DFT results

[r2SCAN] low-density amorphous InGaZnO4 (5.53 g/cm³), O atom (bonded to 1 In, 1 Ga and 2 Zn; 3.38 Å from the defect) at interstitial H (charge -1; as H on metal; nearest metals Zn at 1.6 Å, In at 2.0 Å, Zn at 3.2 Å, Zn at 3.3 Å and In at 3.7 Å) (remark: such values missed their lab check; a learned potential made the glass; usually not the lowest form at this charge): ¹⁷O quadrupole coupling constant (C_Q) = -2.20 MHz, asymmetry parameter η of the electric field gradient tensor = 0.84